Calculated properties

crystal  case  theory  remark  shortest bond length Ir-Ir [Å]  longest bond length Ir-Ir [Å]  bond length Ir-Hf (to the adsorbate) [Å]
pristine Ir(111)  surface Ir atom (bonded to 9 Ir, and to Hf of the adsorbate; 0.1 Å above the adsorbate-free surface's top heavy atom) beside the adsorbed product of the step Hf(NMe2)4 → Hf(NMe2)3* + NMe2*, coverage 0.98 per nm²  r2SCAN+rVV10  the product may have lower forms  2.67  2.84  2.58